{"compound": "Cu₃Si₂(101̄1) surface", "space_group": "R3̄m", "system": "film 4.6 angstroms in thickness", "method": "HISS", "remark": "doubtful", "density of states within about 0.2 eV of the Fermi level [states/eV per atom]": 0.209}
{"compound": "Sc3Rh4Zn", "space_group": "R-3m", "method": "AM05", "density of states within about 0.2 eV of the Fermi level [states/eV per atom]": 0.297}
{"compound": "RhSn₄(001) surface", "space_group": "I4₁/acd", "system": "film 5.8 angstroms in thickness", "method": "WC", "density of states within about 0.2 eV of the Fermi level [states/eV per atom]": 0.546}
{"compound": "YNbN₂(010) surface", "space_group": "Pnma", "system": "film 8.1 angstroms in thickness", "method": "LDA", "density of states within about 0.2 eV of the Fermi level [states/eV per atom]": 0.428}